Simulation summary

C12H13CdCl2N5 (P-1)
functional: r2SCAN+rVV10
bulk modulus B_0: 16 GPa

K3TlAc2O6 (C2/m)
functional: hybrid DFT (HSE06)
computed E_g^dir: 2.93 eV
computed E_g^SOC: 2.69 eV
computed min. direct gap (incl. SOC): 2.70 eV

triclinic C24H40O2 (P-1)
functional: r2SCAN+rVV10
elastic constant C24: 2.5 GPa
elastic constant C25: -2.5 GPa
elastic constant C26: 1.3 GPa
elastic constant C34: -1.1 GPa
elastic constant C35: 3.5 GPa
elastic constant C36: 1.0 GPa

orthorhombic PdSrBa3 (Pmn21)
functional: r2SCAN+rVV10
shear modulus G: 6.9 GPa
Young's modulus: 17.7 GPa
Poisson's ratio: 0.28
ρ: 3.94 g/cm^3
K: 13.4 GPa
universal anisotropic index: 0.93

Rb2BaNpTe4 (P2/m)
functional: r2SCAN+rVV10
atomic volume: 41.5 Å^3/atom

rhombohedral SnMnK2Br6 (R-3)
functional: r2SCAN+U+rVV10
max. atomic-sphere spin moment m_s: 4.54 μB

triclinic C4H14N2O10Te2V2 (P-1)
functional: r2SCAN+U+rVV10
2p orbital population per N atom (occupied states): 3.9
normalized first moment of the occupied N 2p projected density of states about the VBM: -7.06 eV
1s orbital population per H atom (occupied states): 0.6
normalized first moment of the occupied H 1s projected density of states about the VBM: -5.44 eV
3d orbital population per V atom (occupied states): 2.9
normalized first moment of the occupied V 3d projected density of states about the VBM: -3.13 eV

monoclinic ZnAuSr2 (P21/m)
functional: DFT (r2SCAN)
ρ × λ (worst axis): 32.6 ×10⁻¹⁶ Ω m²

monoclinic Zn2Ag3Mg4 (C2/m)
functional: DFT (r2SCAN)
hyperbolic bandwidth: 0.00 eV
mean imaginary part of the interband dielectric function from 800 to 2500 nm: 30

tetragonal ZrRa2Se4 (I4/mmm)
functional: r2SCAN+rVV10
nearest-neighbour bond length d(Zr–Se): 2.60 Å
nearest-neighbour bond length d(Ra–Se): 3.29 Å

cubic Ir4Cu3CaO12 (Im-3)
functional: DFT (r2SCAN)
J_s: 0.052 T
degree of spin polarisation at the Fermi energy: -74 %

cubic GaFe2Si (Pm-3m)
functional: DFT (r2SCAN)
mean atoms-in-molecules (AIM) basin volume for Fe: 11.2 Å^3
mean atoms-in-molecules (AIM) basin volume for Ga: 10.8 Å^3
mean atoms-in-molecules (AIM) basin volume for Si: 10.3 Å^3

monoclinic Cu3NiAm4 (Pm)
functional: DFT (r2SCAN)
net magnetic moment μ: 3.60 μB/atom

monoclinic CoCaPoO5 (C2/c)
functional: r2SCAN+U
site-averaged Co spin moment (incl. induced contributions): 3 μB

monoclinic InYLi2S4 (P2/m)
functional: r2SCAN shifted to the HSE06 gap
refractive index at 589 nm for light polarized almost perpendicular to the bc plane: 2.50
refractive index along the b axis at 589 nm: 2.60
589 nm refractive index for polarization 9° off the c-axis: 2.60

Ca3Cd2O5 (C2/m)
functional: DFT (r2SCAN)
atomic volume: 13.4 Å^3/atom

hexagonal SnZnZr4C2 (P-6m2)
functional: DFT (r2SCAN)
wavelength of the reflectance dip: 450 nm
reflectance at the dip: 40 %

Sc2AsP (P63/mmc)
functional: DFT (r2SCAN)
wavelength of the reflectance dip: 600 nm
reflectance at the dip: 39 %

triclinic Mn17Y2C2 (P1)
functional: DFT (r2SCAN)
mean atoms-in-molecules (AIM) basin volume for Y: 15.4 Å^3
mean atoms-in-molecules (AIM) basin volume for Mn: 14.8 Å^3
mean atoms-in-molecules (AIM) basin volume for C: 12.1 Å^3

CeIn2GaBr6 (P21/c)
functional: r2SCAN+U
net magnetic moment μ: 0.10 μB/atom

CaMnN2 (Pnma)
functional: DFT (r2SCAN)
average Bader charge of Ca: 1.50 e
average Bader charge of Mn: 1.35 e
average Bader charge of N: -1.42 e

monoclinic RhSrSi2 (P21/m)
functional: DFT (r2SCAN)
shear modulus G: 59.0 GPa
Young's modulus: 148 GPa
Poisson's ratio: 0.26
ρ: 5.31 g/cm^3
K: 102 GPa
universal anisotropic index: 0.41

orthorhombic OsK2COBr5 (Pnma)
functional: r2SCAN+rVV10
2p orbital population per O atom (occupied states): 4.4
normalized first moment of the occupied O 2p projected density of states about the VBM: -5.78 eV
4p orbital population per Br atom (occupied states): 5.4
normalized first moment of the occupied Br 4p projected density of states about the VBM: -2.06 eV

rhombohedral Al2CoSe4 (R-3m)
functional: r2SCAN+rVV10
distance to the convex hull: 42 meV atom⁻¹
energy of cohesion: 4.08 eV atom⁻¹
ρ: 4.45 g/cm^3